Computed values

With r2SCAN+rVV10, we obtain for a single Re adatom on suspended graphene with a tetravacancy made by removing one C atom and its three neighbours, each of its 6 edge atoms terminated by one H (remark: this method missed its lab check; a lower state that displaces an atom of the sheet isn't counted) an energy relative to bulk Re (at its deepest site) of 6.07 eV and an energy relative to an adatom on the pristine sheet (at its deepest site) of -1.72 eV. Calculations on lone Re atom on a substrate-free pristine 1T-PtS2 single layer with r2SCAN+rVV10 (remark: this method missed its lab check; may not be converged) yield an energy relative to bulk Re (at its deepest site) of 3.02 eV and an energy relative to bulk Re (at the transition state for passing through) of 4.76 eV. Calculations on one Re atom on free-standing monolayer 1H-MoS2 with one S vacancy in the upper face with r2SCAN+rVV10 (remark: this method missed its lab check) yield an energy relative to bulk Re (at the transition state for passing through) of 6.74 eV and an energy relative to an adatom on the pristine sheet (at the transition state for passing through) of 0.47 eV. With r2SCAN+rVV10, we obtain for one Re atom on free-standing pristine monolayer 1T-PtSe2 (remark: this method missed its lab check) an energy relative to bulk Re (at its deepest site) of 3.40 eV.